r2SCAN+rVV10 run on organosilicate glass (SiCOH) with CH3/Si = 1/3 (Si30C10O55H30 model), reaction Si-O + H2S → Si-SH + H-O of one molecule with one Si-O bond, transition state of the reaction at one 1.62 Å bond chosen for a low-energy saddle point, where the Si under attack has 4 O neighbours and the leaving O has 2 Si, its other bond lying at 122° to this one (remark: the glass is a bond-switching model) finished: Bader charge of the attacked Si = 3.16 e, Bader charge of the leaving O = -1.54 e, Bader charge of the molecule's S = -0.42 e, Bader charge of the transferred H = 0.43 e